DFT results

We ran r2SCAN+rVV10 on Cu₃Ba₃KP₃ in R3m, No. 160 and found that its shear modulus is 12 GPa and its E is 31 GPa.
We ran r²SCAN on Al₄La₂O₉ in Pbam, No. 55 and found that its density ρ is 4.84 g/cm3, its ΔE vs. competing phases is 115 meV atom⁻¹ and its cohesive energy of the solid is 6.59 eV atom⁻¹.
We ran r²SCAN on W₆TaN₈ in P6₃/mmc, No. 194 and found that its density ρ is 14.65 g/cm3, its ΔE vs. competing phases is 128 meV atom⁻¹, its cohesive energy of the solid is 6.77 eV atom⁻¹ and its D(EF) is 0.36 per eV per atom.
We ran r²SCAN on AuCa₂O₂Cl(10-17) surface in R-3m, No. 166 and found that its surface energy σ is 0.68 J m⁻².
We ran r²SCAN on AlCo₇O₁₂(11-20) surface in R-3, No. 148 (non-spin-polarized) (remark: may be polar) and found that its surface energy σ is 2.42 J m⁻².
When SnCo₆Sc₁₂ in Im-3, No. 204 is calculated with r²SCAN, the calculated band gap is 0.00 eV.
When TlSbO₄(11-1) surface in P2₁/c, No. 14 is calculated with r²SCAN, the ionization potential is 7.34 eV.
We ran r2SCAN+rVV10 on Ba3P6O6N8 in P-3 and found that its E_f is -1.86 eV atom⁻¹.
We ran PBEsol on AlNiCu₂ in I4/mmm, No. 139 and found that its volume is 11.6 Å³/atom.
We ran r²SCAN on ThNiO in P4/mmm, No. 123 and found that its E_f is -2.05 eV atom⁻¹.
When ordered Ba₀.₅Sr₀.₅Ge₀.₅Si₁.₅ in Pnma, No. 62 is calculated with r²SCAN, the ΔE vs. competing phases is 14 meV atom⁻¹ and the cohesive energy of the solid is 4.09 eV atom⁻¹.
We ran r²SCAN on the (10-10) surface of Ta3GaC2 in P63/mmc (remark: on (10−10), O next to Ta, H to Ga and Ta) and found that its dissociation barrier of adsorbed H₂O (r2SCAN) is 0.53 eV, its r2SCAN final-state (FS) energy of H₂O split into neighbouring adsorbates is -1.62 eV and its r2SCAN transition-state energy for H₂O dissociation is -0.27 eV.